* lanthanum nickel indium boride LaNi<sub>2</sub>In<sub>2</sub>B in P4/mmm: r²SCAN (remark: without LO-TO splitting) top zone-centre optical mode 367 1/cm
* Zn3Mg in P63/mmc: r²SCAN+SOC D(E) averaged from about 0.2 eV below to about 0.2 eV above E<sub>F</sub> 0.218 states/eV per atom
* TaNi2 in Fd-3m: HSEsol lowest zone-center optical phonon frequency (negative if imaginary) 76.19 1/cm
* radium strontium selenide RaSr<sub>2</sub>Se<sub>3</sub> in P-3m1, +1% biaxial strain in the (11-20) plane: rev-vdW-DF2 calculated smallest direct gap 2.457 eV
* Ag2Rh5 in I4/mmm, +2% uniaxial strain along [001]: r²SCAN (remark: without LO-TO splitting) top zone-centre optical mode 226 1/cm
* copper zinc lead selenide Cu<sub>2</sub>ZnPbSe<sub>4</sub> in I-4, at 2 GPa: PBEsol (remark: without LO-TO splitting) top zone-centre optical mode 221 1/cm
* intermetallic Rh<sub>5</sub>Pb<sub>3</sub> in Cmmm: r²SCAN lowest zone-center optical phonon frequency (negative if imaginary) 66.98 1/cm
* CaCuSb in P63/mmc, on the lattice of CaCuAs: MS0 D(E) averaged from about 0.2 eV below to about 0.2 eV above E<sub>F</sub> 0.235 states/eV per atom
* niobium vanadium selenide NbVSe<sub>5</sub> in Pnma: PBEsol density 4.043 g cm⁻³, avg. NN distance r<sub>NN</sub> 2.314 Å, unit-cell edge length a 14.60 Å, unit-cell edge length b 7.133 Å, lattice parameter c 8.500 Å, average distance from the Se site to the atoms in its nearest-neighbour shell 2.377 Å
* NaRbBi2Te4 in C2: PBEsol calculated smallest direct gap 0.909 eV
* Sn2Ge3Se2Te2S in Cm: PET-OMat-S (machine-learned potential) highest Γ-point phonon frequency of the simulation cell 216.0 1/cm
* ordered In<sub>0.75</sub>Al<sub>0.25</sub>Bi in R3m: rMS-RPBEl D(E) averaged from about 0.2 eV below to about 0.2 eV above E<sub>F</sub> 0.073 states/eV per atom
* ZnGeAs<sub>2</sub> (zinc germanium arsenide) in Pna2<sub>1</sub>: PBEsol+D3 calculated smallest direct gap 0.210 eV [expt.: ZnGeAs2 (chalcopyrite, I-42d): band gap = 1.15 eV (300 K)]
* MgLuNO in P4/mmm: MACE-MPA-0 (machine-learned potential) bulk modulus K 182 GPa
* ordered Mg<sub>0.75</sub>Zn<sub>0.25</sub>S in R-3m: PET-OMAD-S (machine-learned potential) cell volume per atom 17.0 Å³ per atom
* Al<sub>4</sub>N<sub>3</sub>Sb in Pmm2: PBEsol calculated energy gap 0.00 eV